We ran HSE06 hybrid DFT on the (110) surface of HfAu5Zn4 (space group P4/mmm) (6.6 Å film) (remark: doubtful: it includes the strain energy of another functional's geometry) and found that its specific surface energy is 1.0 J/m2.
When the (110) surface of Ti3MoNi2 (space group P4/mmm) (6.6 Å film) is calculated with HSE06 hybrid DFT, the calculated band gap is 0.0 eV.
When RuNi2Cu2(0001) surface (space group R-3m) (thickness t = 10.2 Å) is calculated with DFT (PBEsol), the electron work function is 4.7 eV.
We ran r2SCAN meta-GGA on Ta10Ge7 (space group P-31m) and found that its average DOS within approximately ±0.4 eV of the Fermi level is 0.434 states/eV per atom.